Calculated properties

- MnFe2Au (Pmma): DFT (r2SCAN) D_calc 10.61 g/cm3, crystal binding energy relative to isolated atoms 4.03 eV per atom, density of states at the Fermi level 0.579 per eV per atom
- orthorhombic LuSc2O3Cl3 (Pmmn, orthorhombic): r²SCAN+rVV10 D_calc 4.04 g/cm3, E_hull (compound itself excluded from the hull) 42 meV/atom, crystal binding energy relative to isolated atoms 6.17 eV per atom
- cubic Ra2MgMoO6 (Fm-3m, cubic): r²SCAN+rVV10 volume 13.8 Å³/atom
- UHfN2 (R-3m): hybrid DFT (HSE06) net spin moment 0.56 μ_B/atom
- orthorhombic cobaltous chloride (Pbca, orthorhombic): DFT-PBE largest local moment 0.90 Bohr magnetons, magnetization 0.17 T [measured: CoCl2 (rhombohedral, R-3m): ordered moment = 3.1 μB (for Co, neutron diffraction)]
- monoclinic MgHg2Cl6 (C2/m, monoclinic): DFT (r2SCAN) heat of formation -1.18 eV per atom
- monoclinic LiNbN2 (C2/c, monoclinic): r²SCAN+rVV10 net spin moment 0.00 μ_B/atom
- tetragonal SrBe2N2 (I4/mcm, tetragonal): r²SCAN+rVV10 calculated lowest direct bandgap 2.47 eV
- KBaLaTiO5 (P4/nmm): DFT (r2SCAN) net spin moment 0.00 μ_B/atom
- monoclinic palladium(II) selenite (P2_1/m, monoclinic): r²SCAN+rVV10 net spin moment 0.00 μ_B/atom
- larnite (calcium orthosilicate): hybrid DFT (HSE06) heat of formation -3.14 eV per atom [measured: formation enthalpy = -2319.6 kJ/mol (larnite, 298 K)]
- PtTe2Cl6 (P-1): r²SCAN+D4 D_calc 4.24 g/cm3, E_hull (compound itself excluded from the hull) 44 meV/atom